DFT results

* MnFe2Ni3 [P4/nmm], (100) surface, 5.2 Å film: MEAM (force field) surface energy σ 2.0 J/m^2
* GaIn3TeSe3 [Pm], ultrathin sheet, 1 layer: HSE06+D3(BJ) (remark: doubtful) conduction band minimum below the vacuum level 3.7 eV
* In4Sc2TeS7 [Pm]: GAM (remark: doubtful: it includes the strain energy of another functional's geometry) mixing enthalpy with respect to R-3m ScIn2Te4 and R-3m ScIn2S4 -3.590 meV per atom
* YPdZn4 [F-43m], Cu substituting for Pd, 1 in 4: DFT-PBEsol density of states N(E) averaged over approximately EF ± 0.4 eV 0.504 states/eV per atom
* ZrTi3Se8 (zirconium titanium selenide), neutral Se-site vacancy (next to 2 Ti and 1 Zr) in a sheet, 36-atom cell, from the pure elements: SCAN+rVV10 (remark: doubtful: it includes the strain energy of another functional's geometry) formation energy E_f 1.9 eV
* NbNi2Sn [Fm-3m]: GAM density of states N(E) averaged over approximately EF ± 0.2 eV 0.635 states/eV per atom, average vF 3.752 10⁵ m/s
* intermetallic Hf2Au3 [P4/nmm], (100) slab, 3.5 Å film: DFT-PBEsol WF 4.2 eV
* Y6AuSe5 (yttrium gold selenide) [C2/m], (010) slab, 12.1 Å film: DFT-HSE06 WF 2.7 eV
* inverse spinel dicobalt titanate [Imma], neutral Ti-on-Co antisite defect (4-fold site), 28-atom cell: DFT-r2SCAN (remark: not the ground state; doubtful) total spin moment per cell 19 μB
* cubic Laves phase Cr2Ta, Mg-for-Ta substitution, 1 in 8: DFT-HSE06 substitution energy 1.3 eV
* Ba4SiGe7 [R3]: DFT (LDA) (remark: doubtful: it includes the strain energy of another functional's geometry) mixing enthalpy with respect to P4332 BaSi2 and P4332 BaGe2 2.131 meV per atom
* La2PtN2 [I4/mmm]: DFT-PBEsol lowest Γ-point phonon frequency excluding acoustic modes (imaginary reported as negative) 101.7 cm-1